Computed values

ordered Ga₂S₀.₅Se₂.₅ in C2/m | HSE06 | density of states within about 0.2 eV of the Fermi level 0.043 states/eV per atom
TiNi2Ga in P4/mmm, +1.6% biaxial strain in the (001) plane | PBEsol | density of states within about 0.2 eV of the Fermi level 0.836 states/eV per atom | mean Fermi velocity 2.346 10⁵ m/s | energy relative to the unstrained cell 4.026 meV/atom | mean in-plane stress, positive in tension 3.509 GPa